Task: estimate the r2SCAN result for Zr$_{4}$AuC$_{2}$Sb in P-6m2, #187.
Answer: atomic volume 17.5 Å^3/atom

Q: What does r2SCAN give for Mn$_{2}$Pd$_{8}$Pt in C2/m, #12?
A: The electronic density of states N(E$_{F}$) with SO coupling is 0.90 per eV per atom.

Task: estimate the r2SCAN result for Mg$_{2}$Ni$_{4}$Ga$_{3}$ in Cmce, #64.
Answer: nearest-neighbour Ni–Ga distance 2.36 Å and nearest-neighbour Mg–Ni distance 2.71 Å

Q: What does r2SCAN give for HfTi$_{3}$N$_{4}$ in Pm-3m, #221?
A: The electronic density of states N(E$_{F}$) with SO coupling is 0.41 per eV per atom and the E$_{coh}$ (SOC) is 6.79 eV atom⁻¹.

Q: What does r2SCAN+rVV10 give for Hg$_{3}$PaTe$_{2}$Cl$_{6}$ in P2$_{1}$/c, #14?
A: The distance to the convex hull is 0.0 meV per atom, the energy of cohesion is 3.13 eV atom⁻¹, the theoretical density is 5.87 g cm⁻³ and the spin-orbit-corrected formation energy per atom is -1.297 eV atom⁻¹.

Task: estimate the r2SCAN result for Ni$_{21}$In$_{2}$P$_{6}$ in Fm-3m, #225.
Answer: K$_{0}$ 203 GPa

Task: estimate the r2SCAN result for NaNdSiS$_{4}$ in P2$_{1}$/m, #11.
Answer: m$_{e}$*[010] 0.67 m_0, m$_{e}$* at 9° from a 1.0 m_0 and electron effective mass in a direction tilted 9 degrees from the perpendicular to the ab plane 5.0 m_0

Task: estimate the r2SCAN+U result for Nd$_{2}$NiO$_{4}$ in I4/mmm, #139.
Answer: C11 327 GPa, C12 56.6 GPa, C13 109 GPa, C33 328 GPa, C44 70.6 GPa and C66 56.9 GPa

Task: estimate the r2SCAN result for Sr$_{2}$IrPtSn$_{4}$ in Amm2, #38.
Answer: nearest-neighbour Ir–Sn distance 2.75 Å, nearest-neighbour Pt–Sn distance 2.78 Å, nearest-neighbour Sr–Ir distance 3.22 Å and nearest-neighbour Sr–Pt distance 3.23 Å

Q: What does HSE06 give for SrY$_{2}$S$_{4}$ in Cmcm, #63?
A: The theoretical band-gap energy is 2.24 eV.
In the lab, SrY2S4 (orthorhombic, Pnma) shows a band gap of 3.1 eV.

Task: estimate the r2SCAN+U result for CuZn$_{2}$WO$_{6}$ in P2$_{1}$/c, #14.
Answer: Cu 3d orbital occupancy per atom 9.2, copper 3d band centre (filled states only, valence band top at zero) -3.30 eV, Zn 3d orbital occupancy per atom 9.9, zinc 3d band centre (filled states only, valence band top at zero) -4.46 eV, W 5d orbital occupancy per atom 3.0 and tungsten 5d band centre (filled states only, valence band top at zero) -4.57 eV

Q: What does r2SCAN+rVV10 give for Pr$_{2}$TeS$_{2}$ in P-3m1, #164?
A: The Pr 5d orbital occupancy per atom is 1.8, the Te 5s orbital occupancy per atom is 1.7, the tellurium 5s band centre (filled states only, valence band top at zero) is -10.03 eV, the Te 5p orbital occupancy per atom is 4.7, the tellurium 5p band centre (filled states only, valence band top at zero) is -1.51 eV and the S 3p orbital occupancy per atom is 4.7.

Q: What does r2SCAN give for SrAuZn in P-6m2, #187?
A: The Au 5d orbital occupancy per atom is 9.8, the barycentre of the filled part of the Au 5d band referenced to the Fermi energy is -4.78 eV, the Zn 3d orbital occupancy per atom is 10 and the barycentre of the filled part of the Zn 3d band referenced to the Fermi energy is -7.58 eV.

Q: What does r2SCAN+U give for K4Mg3VF12 in Im-3m?
A: The net magnetization is 0.13 T.

Q: What does r2SCAN+U give for Ag$_{2}$GaCrO$_{4}$ in P-3m1, #164?
A: The B/G is 3.33, the longitudinal wave speed c$_{L}$ is 5.69 km s⁻¹, the shear wave velocity is 2.63 km s⁻¹, the v$_{m}$ is 2.97 km s⁻¹, the θ$_{Debye}$ is 386 K and the lower limit of lattice thermal conductivity is 1.2 W m-1 K-1.

Task: estimate the r2SCAN shifted to the HSE06 gap result for PaPuGe2O8 in I-4m2.
Answer: long-wavelength refractive index 2.14, electronic contribution to the dielectric constant 4.59, refractive index at a wavelength of 589 nm 2.39, birefringence in the long-wavelength limit 0.039, Δn at 589 nm 0.139 and direct absorption edge (α = 1 μm⁻¹) 1.91 eV

Task: estimate the r2SCAN result for Y$_{2}$Ti$_{2}$Ge$_{2}$N in I4/mmm, #139.
Answer: nearest-neighbour Ti–N distance 2.06 Å, nearest-neighbour Y–N distance 2.52 Å and nearest-neighbour Ti–Ge distance 2.81 Å

Q: What does HSE06 give for C$_{7}$H$_{5}$ClO$_{2}$Ru in P2$_{1}$/c, #14?
A: The theoretical direct gap E$_{g}$^dir is 4.08 eV and the bandgap calculated with spin–orbit coupling (SOC) is 4.06 eV.

Task: estimate the r2SCAN result for Y2Pt4GaAl in P-3m1.
Answer: C$_{abs}$/V of a small sphere in water (400–700 nm) 23 μm²/μm³ and C$_{abs}$/V of a small sphere in water (700–1350 nm) 5.1 μm²/μm³

Task: estimate the r2SCAN result for Ag$_{2}$Au$_{3}$In in Cmmm, #65.
Answer: C$_{abs}$/V of a small sphere in water (400–700 nm) 26 μm²/μm³ and C$_{abs}$/V of a small sphere in water (700–1350 nm) 1.5 μm²/μm³

Q: What does r2SCAN give for Pd$_{2}$Tl in Pnma, #62?
A: The C44 is 40.1 GPa, the C55 is 15.6 GPa and the C66 is 42.0 GPa.

Task: estimate the r2SCAN result for Sr$_{2}$Mg$_{6}$In$_{3}$ in P-62m, #189.
Answer: average Sr Bader charge 1.36 e, average Mg Bader charge 0.90 e and average In Bader charge -2.70 e

Q: What does r2SCAN give for Pd9InSn2 in P4/mmm?
A: The reflectance at 450 nm is 62 %, the reflectance at 550 nm is 66 %, the reflectance at 633 nm is 68 % and the reflectance at 650 nm is 67 %.

Task: estimate the HSE06 result for Rb$_{3}$LiMg$_{2}$Cl$_{8}$ in P-3m1, #164.
Answer: theoretical band-gap energy 6.41 eV